compound; system; functional; remark; average bond length for the stretching mode [Å]
α-cristobalite SiO2(101) with 4.9 single silanols per nm²; "band of the O-H stretch of weakly hydrogen-bonded OH bonded to Si (the lower in wavenumber of 2 such; 2 modes per cell) at the reacting site before the step O-H* + SiPh(OMe)3 → O-SiPh(OMe)2* + MeOH, 1.6 nm² cell"; GGA-PBEsol; -; 0.985
clean Si(100)-p(2×2) with buckled dimers; "band of the antisymmetric N-C stretch of CH3 bonded to N (mixed with the bend of CH bonded to two C and Hf; rock of CH3 bonded to N; the 3rd highest in wavenumber of 3 such; one mode per cell) at the reacting site after the step HfCp(NMe2)3 → Hf(C5H5)(NMe2)2* + NMe2*, supercell cross-section 1.2 nm²"; rev-vdW-DF2; the product may have lower forms; 1.484
NH2/NH-terminated β-Si3N4(0001) (6.0 NH2 nm⁻², 6.0 NH nm⁻²); "band of the N-H stretch of hydrogen-bonded NH2 bonded to Hf and Si (the higher in wavenumber of 2 such; one mode per cell) at the reacting site before the step N-HfCl2(NH2)* + NH3 → N-HfCl(NH2)2* + HCl (earlier: HfCl4 binds at N-H and loses Cl as HCl, then NH3 replaces the grafted group's Cl with NH2, releasing HCl), supercell cross-section 1.5 nm²"; rev-vdW-DF2; -; 1.033
Ru(0001) (clean); "band of the O-C stretch of CH bonded to two C and O (mixed with the C-C stretch of CH3 bonded to C; rock of CH3 bonded to C; one mode per cell) at the reacting site after the step AlMe2(OiPr) → AlMe(OiPr)* + Me*, supercell cross-section 1.0 nm²"; rev-vdW-DF2; the product may have lower forms; 1.448